First-principles data

[GGA-PBEsol] CsNaLiAs (R3m): elastic tensor component C44 = 2.15 GPa, Poisson's ratio νH in the Hill approximation = 0.299
[PET-MAD-S 1.6+D3(BJ) (machine-learned potential)] Cd3MgSTe3 (No. 156): elastic tensor component C44 = 7.64 GPa, Poisson's ratio νH in the Hill approximation = 0.385, polycrystalline P-wave velocity = 3.335 km s⁻¹, transverse wave speed cT in a polycrystalline solid = 1.443 km s⁻¹, Debye characteristic temperature from elastic data = 153.6 K
[PET-MAD-S 1.6 (machine-learned potential)] AgNa2BiBr6 (No. 146): elastic tensor component C44 = 7.41 GPa, Poisson's ratio νH in the Hill approximation = 0.367, polycrystalline P-wave velocity = 2.640 km s⁻¹, transverse wave speed cT in a polycrystalline solid = 1.211 km s⁻¹, Debye characteristic temperature from elastic data = 129.8 K
[PET-OMAD-S (machine-learned potential)] ZnScS2 (R-3m): elastic tensor component C44 = 39.14 GPa, Poisson's ratio νH in the Hill approximation = 0.265, polycrystalline P-wave velocity = 5.567 km s⁻¹, transverse wave speed cT in a polycrystalline solid = 3.150 km s⁻¹, Debye characteristic temperature from elastic data = 405.5 K